DFT results

Calculations on ordered CdS$_{0.25}$Se$_{0.25}$Te$_{0.5}$ (#6) (+1% axial strain along [010] at fixed cross-section) with Stillinger-Weber (force field) yield a strain energy per atom of 0.749 meV/atom and a uniaxial stress (tension positive) of 0.810 GPa.
With LDA, we obtain for 2H-MoTe2 (P63/mmc) (+4.5% biaxial strain in the (0001) plane) a strain energy per atom of 45.39 meV/atom and an average in-plane stress (tensile positive) of 6.394 GPa.
With CHGNet 0.3.0 (machine-learned potential), we obtain for InGaZnO<sub>4</sub> (#160) (uniaxial [0001] strain of -1.5%) a strain energy per atom of 1.175 meV/atom and a uniaxial stress (tension positive) of -2.005 GPa.
With PBE+D3(BJ), we obtain for orthorhombic tridymite (SiO<sub>2</sub>) (#20) ((001)-plane biaxial strain: -2.4%) a strain energy per atom of 4.525 meV/atom and an average in-plane stress (tensile positive) of -2.397 GPa.